Simulation summary

Q: What does LAK on r2SCAN geometries give for an In atom (with a share of the trapped electrons; neighbours O at 2.07, 2.21, 2.21, 2.38 and 2.42 Å; nearest metal Ga at 2.86 Å; 1.81 Å from the defect) at an O vacancy with one H 3.7 Å away (charge -1; as H on metal; the missing O was bonded to 4 In; the metals nearest to the vacant site are Ga at 1.7 Å, In at 1.7 Å, In at 1.8 Å, In at 3.2 Å and Zn at 3.6 Å) in amorphous In-Ga-Zn oxide (In:Ga:Zn = 4:1:1) (remark: such values missed their lab check, which had only other elements; a learned potential made the glass; it may ionize in a larger cell; metals trap two of the electrons, and in HSE06 such forms are almost never as stable as charge +1; the sign means little, as η is near 1)?
A: The ¹¹⁵In quadrupole coupling C_Q (eQV_zz/h) is -129 MHz and the η$_Q$ is 0.87.